First-principles data

LaYBi$_{2}$ (R$\bar{3}$m, rhombohedral), substitutional germanium impurity at the bismuth site, 1-in-14 replacement
functional: SevenNet-l3i5 (machine-learned potential)
substitution energy E$_{sub}$: 0.15 eV

Mg3WN4 (Pmn21), Ta substituting for W, 1 in 4
functional: optB86b-vdW+U
total spin magnetic moment of the cell: 0.966 μB
maximum spin magnetic moment on a single atom: 0.127 μB